At the DFT (r2SCAN) level, the (0001) surface plane of Ti2Pd2Sn intermetallic in R-3m, #166 (14.2 Å film) shows a surface energy of 1.8 J/m².
At the TM level, a neutral selenium-on-tin antisite (site 3 of 3) in HfSn3S3Se5 in P3m1, #156 (36-atom cell, from the pure elements) (remark: doubtful: it includes the strain energy of another functional's geometry) shows a formation energy of 2.2 eV.
According to hybrid DFT (HSE06), Mo2SeTe3 in P2/m, #10 has a calculated widest gap near the Fermi level of 1.063 eV and a calculated gap between filled and empty levels of 1.063 eV.
According to DFT (r2SCAN), a neutral vacancy on the germanium sublattice in Si4GeSn3 in P3m1, #156 (32-atom cell, from the pure elements) has a formation energy of 1.6 eV.
According to DFT-PBEsol, the Si4C(110) surface in I41/amd, #141 (9.9 Å film) has a surface energy of 1.1 J/m².
According to r2SCAN+rVV10, Ga substituting for Si (site 2 of 3) in Ge5Si3 in Pm (1 in 24) has a calculated widest gap near the Fermi level of 0.389 eV and a calculated gap between filled and empty levels of 0.000 eV.
According to PET-OMat-S (machine-learned potential), a neutral niobium-on-silicon antisite in niobium nickel silicide NbNi2Si2 in I4/mmm, #139 (25-atom cell, from the pure elements) has a formation energy of 3.7 eV.
At the SG4 level, a neutral In-on-Au antisite (8-fold site) in Ca3Au4Zn2In2 in P-3m1 (33-atom cell) shows a density of states within about 0.4 eV of the Fermi level of 0.478 states/eV per atom.
According to hybrid DFT (HSE06), the (010) surface of Al4PAsSb2 in Cm (8.3 Å film) has a mean distance to the nearest neighbour of 2.445 Å, a distance between the film's outermost nuclei of 7.063 Å and a shortest distance between two atoms of 2.326 Å.
According to PET-MAD-S 1.6 (machine-learned potential), the (100) surface plane of Ta10W intermetallic in C2/m, #12 (17.5 Å film) has a surface energy of 2.9 J/m².
At the PET-MAD-S 1.6 (machine-learned potential) level, Zr3Hf2TiGeSi2 in Amm2, #38 shows a transverse speed of sound in a polycrystal of 2.900 km/s and an elastic Debye temperature of 359.7 K.
According to SG4, an yttrium atom occupying a silver lattice site in orthorhombic AgAlO2 (1 in 8) has a calculated gap between filled and empty levels of 0.597 eV.
At the DFT (LDA) level, CdSeO4 in Pmn21 shows a calculated band gap of 2.0 eV.
At the hybrid DFT (HSE06) level, a (100)-oriented slab of Fe2Pt2Ni5 intermetallic (about 12 Å thick (on the ordered crystal's own axes), with Mn for the outermost Ni) shows a work function of 4.5 eV.
At the DFT (r2SCAN) level, beta-tridymite SiO2 in P63/mmc, #194 shows a formation energy of -3.0 eV per atom. In the lab, SiO2 (cristobalite) shows a formation enthalpy of -909.5 kJ/mol, or -3.142 eV/atom (298 K, marked uncertain).
At the DFT (LDA) level, a sulfur atom occupying a bromine lattice site (site 2 of 2) in iron zirconium bromide FeZrBr6 in C2/m, #12 (1 in 24) shows a net spin moment of the cell of 0.998 μB.